Simulation summary

| formula | case | method | remark | result |
|---|---|---|---|---|
| a free-standing (111) film of 5 cation layers cut from polar orthorhombic (Pca21) ZrO2 | polar axis c, at -3% biaxial strain, with 1 × (OH⁻ added on the positive face and H⁺ added on the negative face) per 43 Å² cell | r2SCAN+rVV10 | not checked against measurements | relative polar displacement (film center/bulk, along P_bulk) 100 %; in-plane cation–anion polar displacement magnitude δ∥ at the film center 0.242 angstrom; relative cation–anion displacement at the centre of the film (positive for cations shifted towards the positive surface) 0.197 angstrom |
| a free-standing (111) film of 2 cation layers cut from polar orthorhombic (Pca21) Hf0.5Zr0.5O2 | polar axis c, Hf and Zr in alternate planes, with 1 × (OH⁻ added on the positive face and H⁺ added on the negative face) per 45 Å² cell | r2SCAN+rVV10 | not checked against measurements | relative polar displacement (film center/bulk, along P_bulk) 104 %; in-plane cation–anion polar displacement magnitude δ∥ at the film center 0.239 angstrom; relative cation–anion displacement at the centre of the film (positive for cations shifted towards the positive surface) 0.186 angstrom |
| freestanding HfO2 membrane with (111) faces and 4 cation layers, derived from the polar oIII polymorph (Pca2_1) | polar axis: c, cell area: 45 Å², adsorbed H2O: 4 per face, H⁺ moved from positive to negative face: 1 | r2SCAN+rVV10 | not checked against measurements | relative polar displacement (film center/bulk, along P_bulk) 102 %; in-plane cation–anion polar displacement magnitude δ∥ at the film center 0.229 angstrom; relative cation–anion displacement at the centre of the film (positive for cations shifted towards the positive surface) 0.182 angstrom |
| wurtzite AlN (11-20) slab model (space group P63mc, 10 cation layers, no substrate) | equilibrium in-plane lattice, per-area values based on the as-cut area, adsorbate-free | r2SCAN+rVV10 | not checked against measurements | relative polar displacement (film center/bulk, along P_bulk) 100 %; in-plane cation–anion polar displacement magnitude δ∥ at the film center 0.588 angstrom; magnitude of the cation off-centring relative to the anions, perpendicular to the surface, at the centre of the film 0.000 angstrom |
| wurtzite GaN (10-10) slab model (space group P63mc, 6 cation layers, no substrate) | double-sided adsorption, 1 H2O per side per (2×1) cell of 33 Å² | r2SCAN+rVV10 | not checked against measurements | relative polar displacement (film center/bulk, along P_bulk) 100 %; in-plane cation–anion polar displacement magnitude δ∥ at the film center 0.641 angstrom; magnitude of the cation off-centring relative to the anions, perpendicular to the surface, at the centre of the film 0.000 angstrom |